Simulation summary

With r²SCAN, we obtain for Os₂HfSc (Fm3̄m) a net magnetization of 0.00 μB/atom.
With r²SCAN, we obtain for β-aluminum titanate (Cmcm) (temperature: 300, carriers: holes, doping: 19) an AMSET peak σS² along the most favorable axis divided by σS² along the least favorable axis at equal p-type doping and 300 K of 3.4, a peak p-type ZT at room temperature with an assumed lattice thermal conductivity of 0.18, a hole deformation potential of 1.7 eV, an ε∞ (AMSET input) of 3.9 and a total (electronic + ionic) dielectric constant passed to AMSET of 14.3.